Compound	Case	Functional	Remark	Result
gas-phase reaction Cd(OiPr)2 → Cd(OH)(OiPr) + propene	-	transition-state theory on PBE0-D3(BJ)	not checked against measurements	log10 of the high-pressure rate constant in s⁻¹ (200 °C) -12.4; log10 of the high-pressure rate constant in s⁻¹ (300 °C) -7.7; log10 of the high-pressure rate constant in s⁻¹ (400 °C) -4.4
the reaction SiClN(C(CH3)(NCH(CH3)2))(CH(CH3)2)* → iPr-amd* + SiCl* on Co/Si-terminated CoSi(100)	iPr-amd: N,N'-diisopropylacetamidinate	rev-vdW-DF2	not checked against measurements	reaction energy (each species adsorbed separately) -0.34 eV